DFT results

With DFT-PBEsol, we obtain for a phosphorus-for-selenium substitution (P(Se)) (4-fold site) in PbCd3Se2Te2 in #8 (substitution level 1/8) a substitution energy of 1.49 eV.
Calculations on an arsenic-for-selenium substitution (As(Se)) (next to 6 Pb) in MgPb5SSe5 in #10 (substitution level 1/10) with vdW-DF2 (remark: doubtful: it includes the strain energy of another functional's geometry) yield a substitution energy of 1.92 eV.
With DFT-PBEsol, we obtain for a bromine-for-oxygen substitution (Br(O)) (next to 1 Ir) in Ba2IrO4 in #139 (substitution level 1/20) a substitution energy of 2.15 eV.
With r2SCAN+SOC, we obtain for a gallium-for-silicon substitution (Ga(Si)) in NiSi in #59 (substitution level 1/16) (remark: doubtful: it includes the strain energy of another functional's geometry) a substitution energy of 0.10 eV.